We ran MS2 on ZrNb2IrSi4 [Pm] and found that its DOS within ~0.2 eV of EF is 0.538 states/eV per atom. We ran DFT (PBE) on MnGeO4 [Cmmm] (remark: not the ground state) and found that its bulk modulus B is 215 GPa. When Ga4TeSe2S [P3m1] (P3m1 ordering, 0% unlike pairs) is calculated with PBE0@PBE, the calculated bandgap is 1.68 eV. When Cu2ZnO4 [I4_1/amd] (biaxial ε∥ = +2%, (110) plane) is calculated with PBEsol+D3(BJ), the calculated minimum direct energy gap is 0.470 eV. We ran r2SCAN meta-GGA on K [R-3m] (remark: doubtful: the k-mesh, or the interpolation on it, may be too coarse) and found that its DOS within ~0.2 eV of EF is 0.753 states/eV per atom and its Fermi velocity averaged over the Fermi surface is 7.776 10⁵ m/s. When InGa3P4 [Cm] (biaxial ε∥ = +2.4%, (100) plane) is calculated with DFT-LDA, the harmonic mean of the directional hole effective masses is 0.208 m0. When WMn [Cmm2] is calculated with PET-OMat-S (machine-learned potential), the formation enthalpy is 0.12 eV per atom. We ran PET-MAD-S 1.6 (machine-learned potential) on W4MoN5 [P-6m2] and found that its lowest q = 0 optical phonon frequency ν_opt (minus sign if imaginary) is 49.32 cm^-1. We ran DFT (PBE) on a free-standing 2D crystal of WMoS4 (in-plane uniaxial ε = +1.5%, ⊥ shortest lattice translation, other dimensions kept constant) and found that its energy relative to the unstrained structure is 2.844 meV/atom and its uniaxial membrane stress (negative in compression) is 1.969 N/m. When Y2ScAlO6 [P-6m2] (biaxial ε∥ = -0.5%, (0001) plane) is calculated with DFT (PBE), the V/N is 12.8 A^3/atom. We ran DFT (PBEsol) on Pb2NiMoO6 [Fm-3m] and found that its V/N is 12.1 A^3/atom. We ran CHGNet 0.3.0 (machine-learned potential) on Co3NiSi4 [R3] (+0.75% biaxial strain in the (0001) plane) and found that its V/N is 11.1 A^3/atom. We ran PBE+SOC on In2CuSn3 [P6_3/mmc] (using the Au2CuSn3 cell parameters) (remark: doubtful) and found that its DOS within ~0.4 eV of EF is 0.424 states/eV per atom. We ran r2SCAN+rVV10 on 1T-IrTe2 and found that its N(EF) is 0.636 states/eV per atom and its Fermi velocity averaged over the Fermi surface is 5.396 10⁵ m/s. We ran DFT (PBEsol) on GaAl3As4 [Amm2] (+2.4% biaxial strain in the (100) plane) and found that its V/N is 23.7 A^3/atom. When PbAl2S4 [Cccm] (+1% biaxial strain in the (001) plane) is calculated with PET-OMat-S (machine-learned potential), the energy relative to the unstrained structure is 1.289 meV/atom and the average in-plane normal stress (+ tensile, − compressive) is 0.842 GPa.